Calculations on Mg2Ru3O8 [No. 12] with HSE06 yield a volume of 11 Å3/atom.